Simulation summary

[rev-vdW-DF2] Si-terminated NbSi2(10-12) slab carrying adsorbed Nb(N(CH3)2) (remark: this method missed its lab check): formation energy (against Nb(s), CH4(g), NH3(g) and H2(g)) = 0.66 eV
[RPBE//rev-vdW-DF2] surface-bound P atom on Si-terminated Mo3Si(110) (remark: the same calculation in rev-vdW-DF2 missed its lab check): formation energy (against PH3(g) and H2(g)) = -0.97 eV
[optB88-vdW//rev-vdW-DF2] N_ad on the Si-terminated tetragonal MoSi2(112) slab already carrying Si adatoms at an areal density of 16.9 nm⁻², 1.24 nm² cell (remark: the same calculation in rev-vdW-DF2 missed its lab check on clean surfaces; the surface itself rearranges; the layer rearranges into a lower form than its reference; the layer has a lower arrangement that the search missed): formation energy (against NH3(g) and H2(g)) = -0.05 eV, change in adsorption energy from the clean surface (positive if weaker) = 0.17 eV
[r²SCAN+rVV10//rev-vdW-DF2] cyclo-[CH(SiCl)CHCHCHCH] on Si-terminated CoSi2(111) (remark: the same calculation in rev-vdW-DF2 missed its lab check): formation energy (against HCl(g), SiH4(g), CH4(g) and H2(g)) = 4.43 eV
[optB88-vdW//rev-vdW-DF2] CHCHCHCHC on the N/Ti-terminated (100) surface of TiN (remark: the same calculation in rev-vdW-DF2 missed its lab check): formation energy (against CH4(g) and H2(g)) = 7.51 eV
[optB88-vdW//rev-vdW-DF2] TiI adsorbed on Si/Ti-terminated C54-TiSi2(131) (axes a < b < c) (remark: the same calculation in rev-vdW-DF2 missed its lab check): formation energy (against Ti(s), HI(g) and H2(g)) = -2.56 eV
[HISS] interstitial H near the Al2O3/GaN(0001) interface, 3.7 Å into the amorphous Al2O3 from interface 1, the Ga face, (0001), of GaN against Al2O3, bonded to 1 O at charge +1, bonded to 1 Al at charge -1, Fermi level at the VBM of GaN, against H2 molecules (remark: one site in one model; its depth differs with its charge; not checked against measurements): formation energy (charge +1) = -2.62 eV
[r²SCAN+rVV10//rev-vdW-DF2] single-atom C adsorbate on the Rh(211) facet (remark: the same calculation in rev-vdW-DF2 missed its lab check; the slab's lower magnetic state isn't used): formation energy (against CH4(g) and H2(g)) = 0.93 eV